Computed values

## CuOsCl₆ (space group C2/m, #12)
r²SCAN+rVV10 shifted to the HSE06 gap results
real part of the refractive index at 589 nm with the electric field 11° off the b axis: 2.09
refractive index at 589 nm at 7° to the c axis: 2.30
refractive index for 589 nm light polarised at an angle of 39° to the a-axis: 2.47

## HfPd₃Al₂ (space group P-3m1, #164)
r2SCAN meta-GGA results
electric field gradient Vzz at Hf: -2.40 ×10²¹ V/m²
ηQ(Hf): 0.00
Hf NQCC (absolute value): 196 MHz
highest Hf NQR frequency: 42.0 MHz

## Cs2HgPb (space group Cmcm)
HSE06 hybrid DFT results
computed band gap: 0.7 eV

## FeAgGa (space group P4/nmm)
r2SCAN meta-GGA results
imaginary part of the interband dielectric function at 0.5 eV: 39
imaginary part of the interband dielectric function at 0.75 eV: 29
imaginary part of the interband dielectric function at 1 eV: 19
imaginary part of the interband dielectric function at 1.25 eV: 15
imaginary part of the interband dielectric function at 1.5 eV: 13
imaginary part of the interband dielectric function at 2 eV: 16

## CaPtAl2 (space group Cmcm)
r2SCAN meta-GGA results
electric field gradient Vzz at Ca: -3.65 ×10²¹ V/m²
ηQ(Ca): 0.83
Ca NQCC (absolute value): 3.60 MHz
highest Ca NQR frequency: 0.714 MHz
electric field gradient Vzz at Al: 2.83 ×10²¹ V/m²
ηQ(Al): 0.09

## BaAu₄Bi (space group F-43m, #216)
r2SCAN meta-GGA results
Fermi-level density of states: 0.31 per eV per atom

## C5H4CuO4 (space group P41212)
r²SCAN+rVV10 results
second-order elastic constant C11: 28.5 GPa
second-order elastic constant C12: 10.5 GPa
second-order elastic constant C13: 15.6 GPa
second-order elastic constant C33: 34.3 GPa
second-order elastic constant C44: 14.5 GPa
second-order elastic constant C66: 28.5 GPa

## Ti2Pt3Ga (space group P2/m)
r2SCAN meta-GGA results
Fermi-level density of states g(EF) in the presence of SOC: 0.31 per eV per atom